First-principles data

α-cristobalite SiO2(101) surface with 4.9 single silanol groups/nm², reaction O-H* + NbCl5 → O-NbCl4* + HCl (first ligand exchange), simulation cell of area 1.63 nm²; transition-state theory on RPBE//r2SCAN+rVV10 (remark: r2SCAN+rVV10 missed its lab check on barriers); log10 of the reaction rate per free site (s⁻¹) from the gas phase at 1 Torr and 100 °C -13.5; log10 of the reaction rate per free site (s⁻¹) from the gas phase at 1 Torr and 200 °C -10.7; log10 of the reaction rate per free site (s⁻¹) from the gas phase at 1 Torr and 300 °C -8.8; log10 of the reaction rate per free site (s⁻¹) from the gas phase at 1 Torr and 400 °C -7.5
Si(110), with one H on each top Si atom, etch step (*Si)(*SiH)SiCl2 + HCl(g) → (*Si)SiCl3 + *SiH2 (HCl breaking the Si-Si chain bond; once the site has reacted with 1 HCl), 1.25 nm² cell; transition-state theory on HSE06-D3(BJ)//r2SCAN+rVV10 (remark: r2SCAN+rVV10 missed its lab check on barriers); log10 of the reaction rate per free site in s⁻¹ from the gas phase at 1 Torr and 25 °C -23.0; log10 of the reaction rate per free site in s⁻¹ from the gas phase at 1 Torr and 250 °C -12.0; log10 of the reaction rate per free site in s⁻¹ from the gas phase at 1 Torr and 600 °C -6.0; log10 of the rate constant in s⁻¹ for reaction from the adsorbed state at 25 °C -17.2; log10 of the rate constant in s⁻¹ for reaction from the adsorbed state at 250 °C -4.9